| Crystal | System | Method | Remark | ΔE_ads (negative means binding) [eV] |
|---|---|---|---|---|
| GaCl3 on the (101) face of low-cristobalite SiO2 bearing 4.9 single silanol groups per nm² | associative (non-dissociative) adsorption at 0.61 nm⁻² | rev-vdW-DF2//r²SCAN+rVV10 | the same calculation in r2SCAN+rVV10 missed its lab check; counts from the monomer, though the vapour can be largely dimers | -1.09 |